Calculated properties

compound	symmetry	system	functional	remark	⁷⁵As principal hyperfine coupling constant of smallest magnitude [MHz]	⁷⁵As hyperfine principal component A2 (ordered by magnitude) [MHz]	principal HFCC A(⁷⁵As), greatest in magnitude [MHz]
zinc-blende gallium arsenide	F-43m	N–O complex (N_As–O_As), charge 0, spin 1/2, about Cs symmetry, nucleus: As with 4 Ga at 2.44 to 2.55 Å, 2.55 Å from the atom with the most spin, mean of 2 alike	HSE06 hybrid DFT	this charge is never the stable one; the isotropic part lacks core polarization; in a test radical the isotropic part was over 25% off the all-electron value	135	140	206